Simulation summary

Q: What does HSE06 + Boltzmann transport with a constant mean free path give for LuPdGa (Pnma) (r2SCAN structure, axes b < a < c) (remark: the same calculation in r2SCAN missed its lab check; may not be converged; so anisotropic that a polycrystal's value can lie far from the mean)?
A: The apparent carrier density from the size of the mean Hall coefficient at 295 K is 15.9 ×10²² cm⁻³ and the Hall mobility at 295 K per nm of mean free path is 0.278 cm²/(V s).

Q: What does scalar-relativistic MP2 give for the Ar + Cd system (two neutral atoms in free space) (lowest electronic state found, spin-unrestricted) (remark: the basis may hold a barely bound electron too tightly; unlike r2SCAN's)?
A: The net number of unpaired spins (0.45 Å apart) is 2.

Task: estimate the ωB97M-V//ωB97X-D3(BJ) result for gaseous MoCl4Br⁺ (cation of: bromotetrachloromolybdenum).
Answer: ground-state spin multiplicity 1

Task: estimate the rev-vdW-DF2 result for surface-bound CCC on aluminum-terminated Al3Ta(110).
Answer: net Bader charge on the adsorbate -2.89 e, work function change on adsorption (one adsorbate per 1.4 nm²) 0.12 eV and highest harmonic wavenumber of the adsorbate 1731 cm-1

Q: What does PBEsol on HSE06 geometries give for silicon at the gallium position next to a gallium monovacancy in InGaZnO4 (IGZO) (No. 10) (Ga and Zn ordered in rows, charge -1, spin 1/2, about C1 symmetry, nucleus: In with 6 O at 2.09 to 2.29 Å, 4.83 Å from the atom with the most spin) (remark: this charge is never the stable one)?
A: The quadrupole coupling eQVzz/h of ¹¹⁵In is 210 MHz and the net spin on the atom (in its Voronoi cell) is 0.000 electrons.

Task: estimate the r²SCAN result for an O atom (bonded to 3 In and 1 Ga; 3.77 Å from the defect) at interstitial H (charge +1; as a hydroxyl; nearest metals Zn at 2.5 Å, Zn at 2.6 Å, Ga at 2.7 Å, In at 2.7 Å and In at 2.9 Å) in amorphous indium gallium zinc oxide with an atomic ratio of In:Ga:Zn = 2:2:1 (remark: such values missed their lab check; a learned potential made the glass).
Answer: quadrupole coupling C_Q of ¹⁷O -1.75 MHz and field-gradient asymmetry η 0.72

Q: What does DFT-LDA give for multilayer MoS2 with 4 layers ordered AbA, BcB, AbA, BaB from the bottom up (sites lettered from the bottom, anions in capitals) (remark: not checked against measurements; the LDA lacks long-range dispersion)?
A: The interlayer binding energy (per interface) is 12.73 meV/Å².

Task: estimate the LAK result for TlMo6S8 (R-3) (r2SCAN structure).
Answer: mean Fermi velocity 1.50 ×10⁵ m/s

Q: What does r2SCAN+rVV10 give for a stack of α-In2Se3-type In2S3 (fourfold side up), α-In2Se3-type In2S3 (fourfold side up) and α-In2Se3-type In2S3 (fourfold side down) (bottom to top) in AcBbA BaCcB CaAbC stacking (sites lettered from the bottom, anions in capitals) (remark: not checked against measurements; rough, as the gap is nearly or fully closed)?
A: The spacing between the facing atomic planes of layers 1 and 2 (from the bottom) is 3.030 Å and the spacing between the facing atomic planes of layers 2 and 3 (from the bottom) is 3.023 Å.

Q: What does r²SCAN give for monoclinic (P21/c) ZrO2 with Al on 6.25% of the cation sites and compensating vacancies on 1.56% of the O sites (stress-free, one quasi-random Zr30Al2O63 cell) (remark: not checked against measurements)?
A: The energy relative to the polar Pca21 phase is -43.3 meV per formula unit.

Q: What does LAK on r2SCAN geometries give for a Ga atom (bonded to 5 O; 3.07 Å from the defect) at interstitial H (charge +1; as a hydroxyl; nearest metals Ga at 2.5 Å, Ga at 2.5 Å, Zn at 2.6 Å, Zn at 2.9 Å and Ga at 3.1 Å) in amorphous Ga-Zn oxide (Ga:Zn = 5:1) (remark: such values missed their lab check; a learned potential made the glass)?
A: The quadrupole coupling C_Q of ⁷¹Ga is -17.3 MHz.

Task: estimate the B2GP-PLYP-D3(BJ)//ωB97X-D3(BJ) result for the gas-phase dissociative ionization e⁻ + InMe(OH2) → InMe + H2O⁺ + 2 e⁻ (remark: not checked against measurements).
Answer: thermochemical threshold energy at 0 K 12.70 eV

Task: estimate the r2SCAN on HSE06 geometries result for a nitrogen-on-oxygen antisite in Si2N2O (disilicon dinitride oxide) (No. 36) (charge +1, spin 1, about Cs symmetry, nucleus: Si with 4 N at 1.69 to 1.77 Å, 1.77 Å from the atom with the most spin, mean of 2 alike) (remark: HSE06, which gave the structure, may spread the hole too far).
Answer: net spin on the atom (in its Voronoi cell) -0.020 electrons

Q: What does r2SCAN+rVV10 give for one triplet O2 molecule in amorphous SiOCN containing 11 atomic percent hydrogen (modeled as Si40O40N18C10H14) (at one cell's lowest site, centred 2.77 Å from the nearest atom of the undisturbed glass, closest contact O to H 2.52 Å, at rest) (remark: the glass is a bond-switching model; the search can miss sites where the gas takes an electron or reacts)?
A: The harmonic wavenumber of the guest with the glass held still (highest mode) is 1640 cm-1, the harmonic wavenumber of the guest with the glass held still (2nd highest mode) is 80 cm-1, the harmonic wavenumber of the guest with the glass held still (3rd highest mode) is 80 cm-1, the harmonic wavenumber of the guest with the glass held still (4th highest mode) is 60 cm-1 and the harmonic wavenumber of the guest with the glass held still (5th highest mode) is 50 cm-1.

Task: estimate the PBE0-D3(BJ) result for the gas-phase reaction MoEt6 → MoEt5 + Et.
Answer: bond dissociation enthalpy at 298 K 65.1 kJ/mol and reaction entropy at 298 K and 1 bar 222 J/(mol K)

Q: What does HSE06 on r2SCAN geometries give for an O atom (bonded to 2 Ga and 1 Zn; 3.70 Å from the defect) at interstitial H (charge -1; as a hydroxyl; nearest metals Zn at 2.5 Å, In at 2.7 Å, Ga at 2.8 Å, In at 2.8 Å and In at 3.0 Å) in amorphous In-Ga-Zn oxide (In:Ga:Zn = 1:3:2) (remark: such values missed their lab check; a learned potential made the glass; metals trap two of the electrons, and in HSE06 such forms are almost never as stable as charge +1; includes a lasting rearrangement of the glass)?
A: The quadrupole coupling C_Q of ¹⁷O is 5.53 MHz.

Q: What does DFT-LDA give for Hf-substituted rutile TiO2 (2 Hf_Ti per 8-f.u. cell) (one quasi-random cell, stress-free, space group P1, the ideal rutile cell's axes a ≤ b) (remark: the same calculation in r2SCAN+rVV10 missed its lab check; the cell is polar, so this may be a frozen ferroelectric's response; undoped rutile TiO2 comes out much too soft)?
A: The soft-mode frequency along a is 56 cm-1, the soft-mode frequency along b is 42 cm-1, the soft-mode frequency along c is 188 cm-1, the soft-mode share of the ionic permittivity along a is 0.29, the soft-mode share of the ionic permittivity along b is 0.17 and the soft-mode share of the ionic permittivity along c is 0.68.

Q: What does scalar-relativistic r2SCAN give for the Ag + Hg system (two neutral atoms in free space) (lowest electronic state found, positive if the Hg end is positive)?
A: The dipole moment (2.6 Å apart) is 0.51 D.

Task: estimate the transition-state theory on HSE06-D3(BJ)//r2SCAN+rVV10 result for the reaction O-[C4H12NSi]* + Hf(MeCp)2Me(OMe) → O-Hf(MeCp)2(OMe)* + [C4H12NSi]Me (Hf(MeCp)2Me(OMe) = methoxo(methyl)bis(methylcyclopentadienyl)hafnium) at a full inhibitor layer of bis(dimethylamino)dimethylsilane (bound by SiMe2(NMe2)2 + H* → SiC4H12N* + C2H7N; 2.1 per nm²) on a-SiO2 (4.1 OH/nm²) (1.45 nm² cell, gas at 10 Pa) (remark: not checked against measurements; a higher saddle may lie on the way; an unconfirmed saddle; one patch of a glass that a learned potential made; the slab has a lower form; with estimated vibrations).
Answer: log10 of the net rate per site in s⁻¹, ignoring competing reactions (150 °C) -26.9, log10 of the net rate per site in s⁻¹, ignoring competing reactions (250 °C) -22.2 and log10 of the net rate per site in s⁻¹, ignoring competing reactions (350 °C) -18.9

Q: What does ωB97M-V//ωB97X-D3(BJ) give for the TaCl⁺ + H + 2e⁻ channel in electron ionization of gaseous TaHCl (remark: not checked against measurements; a ground state's spin is unsure)?
A: The thermochemical threshold energy at 0 K is 10.38 eV.

Task: estimate the r2SCAN+rVV10 with PBEsol's Born charges and ε∞ result for SrHfO3 perovskite (1 Sr_Hf + 1 O vacancy per 8 f.u.) (lowest arrangement found, stress-free, space group P1, pseudocubic axes a ≤ b ≤ c, single domain at 0 K and fixed strain) (remark: this method missed its lab check).
Answer: lowest principal static permittivity 24.4, middle principal static permittivity 28.7 and highest principal static permittivity 29.4

Task: estimate the transition-state theory on r2SCAN-D4//ωB97M-V result for the gas-phase reaction Mo(NMe2)4 + HF → MoF(NMe2)3 + HNMe2 (remark: not checked against measurements; the saddle lies below the separated products; the reactants first form a complex; a lower saddle may have been missed; the barrier from the reactants' complex may be much higher; at the collision or kT/h limit).
Answer: log10 of the rate per molecule in s⁻¹ under 100 Pa of the co-reactant (200 °C) 6.9 and log10 of the rate per molecule in s⁻¹ under 100 Pa of the co-reactant (300 °C) 6.9

Task: estimate the ωB97M-V/SMD//B3LYP-D4 with 12 explicit outer waters plus a DLPNO-CCSD(T) correction found without them result for the complexation reaction [MoO2F4]²⁻ + HF = [MoOF5(OH)]²⁻ in water (remark: not checked against measurements, and ωB97M-V/SMD's mean absolute error on binding constants is 1.8 log units).
Answer: log10 of the equilibrium constant at 25 °C -20.5

Task: estimate the r2SCAN+rVV10 result for polar orthorhombic Hf0.5Zr0.5O2 (space group 29) with cation-site Al at 6.25% and compensating O vacancies on 1.56% of the O sublattice ((001) film at -1% biaxial strain, one quasi-random Hf15Zr15Al2O63 cell, single domain, axis 1 the long one and 3 along the polarization as counted from fluorite) (remark: not checked against measurements).
Answer: piezoelectric constant e33 -1.15 C/m², piezoelectric constant e31 -1.43 C/m², piezoelectric constant e32 -1.60 C/m², piezoelectric constant e15 -0.25 C/m² and piezoelectric constant e24 0.92 C/m²

Task: estimate the CCSD(T)//ωB97X-D3(BJ) result for the gas-phase dissociative electron attachment e⁻ + Ru(O)H2 → Ru(O)H⁻ + H (remark: not checked against measurements; some of this molecule's thresholds have a large triples correction; a ground state's spin is unsure).
Answer: thermochemical threshold energy at 0 K 1.33 eV

Task: estimate the optB88-vdW//rev-vdW-DF2 result for SiCl4 adsorbed on Si-terminated HfSi(210) (axes b < c < a) (remark: the same calculation in rev-vdW-DF2 missed its lab check).
Answer: adsorption energy (negative if bound) -0.73 eV and formation energy (against HCl(g), SiH4(g) and H2(g)) -3.99 eV

Q: What does r²SCAN give for a Ga atom (bonded to 4 O; 3.98 Å from the defect) at interstitial H (charge -1; as H on metal; nearest metals Ga at 1.8 Å, In at 2.0 Å, Ga at 2.8 Å, Ga at 3.0 Å and Ga at 3.2 Å) in amorphous indium gallium zinc oxide with an atomic ratio of In:Ga:Zn = 2:3:1 (remark: such values missed their lab check; a learned potential made the glass; usually not the lowest form at this charge)?
A: The quadrupole coupling C_Q of ⁷¹Ga is -28.4 MHz and the field-gradient asymmetry η is 0.76.

Task: estimate the r2SCAN+rVV10 result for InMe3 adsorbed on 4H-SiC(0001), with one OH on each top Si atom (coverage 1.02 per nm², intact) (remark: an idealized termination).
Answer: deformation energy of the surface 0.11 eV, deformation energy of the adsorbate 0.09 eV, interaction energy of the deformed adsorbate and surface -0.89 eV and nonlocal dispersion term of the adsorption energy -0.37 eV

Q: What does harmonic transition-state theory on r2SCAN+rVV10//rev-vdW-DF2 give for the splitting of surface-bound C2H2 into surface-bound CHC and H on the Al/Ni-terminated (110) face of NiAl already carrying 3.2 adsorbed iodine atoms per square nanometer (0.94 nm² cell) (remark: the same calculation in rev-vdW-DF2 missed its lab check on clean surfaces' barriers; the barrier may be too high, as the path starts above the reactants' lowest state; any barrier to entering the layer is left out)?
A: The log10 of the reaction probability per collision from the gas (300 °C, if the layer doesn't block it) is 0.0.

Task: estimate the RPBE//r2SCAN+rVV10 result for the etch step (*Ge)(*GeH)2GeH + H2O(g) + H2O(g) → (*Ge)(*GeH)GeH(OH) + *GeH2 + H2O(g) (H2O breaking the Ge-Ge chain bond, with a second H2O as the proton's relay) on Ge(110), with one H on each top Ge atom (1.36 nm² cell) (remark: not checked against measurements).
Answer: co-adsorption energy of both molecules before reaction (negative if bound) -0.08 eV, reaction energy (from the separated reactants to the separated products) 1.47 eV, reaction energy (from the separated reactants to the adsorbed products, before desorption) 1.38 eV and desorption energy of the gaseous product 0.09 eV

Q: What does r2SCAN ΔSCF on r2SCAN+rVV10 geometries give for a C atom (in C4H4S; bonded to H and 2 C, and to Rh of the surface; one of 2 alike) of reacted thiophene (rearranged) on bare Rh(111) (coverage 1.01 per nm²) (remark: its lab check passed, but had no case like this; other products may be lower)?
A: The core-level C 1s binding energy (from the Fermi level, calibrated to one measured line) is 284.11 eV.

Q: What does harmonic transition-state theory on r2SCAN+rVV10//rev-vdW-DF2 give for the transfer of one nitrogen atom from adsorbed MoN(CO)2 to the Mo/N-terminated β-Mo2N(001) surface to leave adsorbed Mo(CO)2 (remark: the same calculation in rev-vdW-DF2 missed its lab check on barriers; the surface itself rearranges; the barrier may be far too high, as the path may not begin at the reactant's lowest pose)?
A: The log10 of the backward rate constant in s⁻¹ (300 °C, per site at unit coverages) is 2.0.